Computed values

compound & system & method & remark & energy barrier for hopping into an adjacent Ni vacancy [eV] \\
\hline
tantalum in place of an nickel atom in amorphous Ni55W45 & mean over sites & RPBE on r²SCAN geometries & not checked against measurements; a learned potential made the glass; only 1 site gave a value; sites were chosen for an easy hop of the host's atom & 0.11 \\